DFT results

| formula | case | method | normal translational energy En of Si at time 6.16 fs [eV] | normal translational energy En of Si at time 13.05 fs [eV] | normal translational energy En of Si at time 19.52 fs [eV] | normal translational energy En of Si at time 27.62 fs [eV] | normal translational energy En of Si at time 36.2 fs [eV] | normal translational energy En of Si at time 45.46 fs [eV] |
|---|---|---|---|---|---|---|---|---|
| Si0.5Ge0.5(100)-(2×1), with one H on each dimer atom | recoil ejection of Si from the surface, kick along the outward normal to the Si atom, which has 3 Si-Ge and 1 Si-Si bonds to the surface and lies 2.69 Å below the highest atom, 1.22 nm² cell at 0 K, one trajectory after a recoil of 11.6 eV | r2SCAN molecular dynamics | 10.09 | 7.50 | 6.19 | 5.46 | 4.86 | 3.95 |